* ScSbSe2Te (space group R3m, rhombohedral), sheet, 2L: PBE+D3(BJ) average nearest-neighbor distance 2.801 Å, z_max − z_min of the atomic positions 16.39 Å, mean interlayer distance 9.623 Å
* Co2Cu3 (001) (space group Immm, orthorhombic), film 18.9 angstroms in thickness: PBEsol average nearest-neighbor distance 2.433 Å, separation of the film's two opposite outermost atomic planes 17.51 Å, shortest interatomic distance 2.410 Å
* HfTi2, (100) film, roughly 7 Å in thickness, a {111} face of the cubic parent, outermost titanium substituted with tantalum: PBEsol average nearest-neighbor distance 2.817 Å, z_max − z_min of the atomic positions 5.236 Å, distance from a substituent to the closest unsubstituted atom of the slab 2.740 Å
* IrAgTe4 (010) (space group P21/c, monoclinic), film 9.9 angstroms in thickness: PBEsol average nearest-neighbor distance 2.637 Å, separation of the film's two opposite outermost atomic planes 8.413 Å, shortest interatomic distance 2.541 Å
* L10 NiPd (110), film 5.8 angstroms in thickness: PBE average nearest-neighbor distance 2.576 Å, separation of the film's two opposite outermost atomic planes 3.891 Å, shortest interatomic distance 2.525 Å
* InGaBi2 (space group P-4m2), (001) surface, 4.8 Å film: PBEsol average nearest-neighbor distance 2.999 Å, separation of the film's two opposite outermost atomic planes 3.617 Å, shortest interatomic distance 2.999 Å
* β-tin-type InSb (100), film 11.6 angstroms in thickness: PBEsol average nearest-neighbor distance 3.014 Å, separation of the film's two opposite outermost atomic planes 9.377 Å, shortest interatomic distance 3.011 Å
* Zr3N2 (0001) (space group R-3c, rhombohedral), film 5.2 angstroms in thickness: PBE average nearest-neighbor distance 2.108 Å, separation of the film's two opposite outermost atomic planes 4.307 Å, shortest interatomic distance 2.066 Å
* GaS (space group P-6m2, hexagonal), sheet, 2L: PBE+D3(BJ) average nearest-neighbor distance 2.342 Å, z_max − z_min of the atomic positions 12.34 Å, mean interlayer distance 7.704 Å
* Tl3Cl2I (space group P-6m2), (11-20) surface, 6.9 Å film: PBE average nearest-neighbor distance 3.061 Å, separation of the film's two opposite outermost atomic planes 4.816 Å, shortest interatomic distance 2.849 Å
* Hf3TiSe8 (space group C2/m), sheet, 2 layers: PBE+D3(BJ) (remark: doubtful: the cells may differ in a second way, such as a distortion that only some of them made, so their differences needn't come from the stated change) average nearest-neighbor distance 2.588 Å
* Sn2H, sheet, outermost H replaced by Cl: PBE average nearest-neighbor distance 2.524 Å, z_max − z_min of the atomic positions 11.04 Å, distance from a substituent to the closest unsubstituted atom of the slab 2.353 Å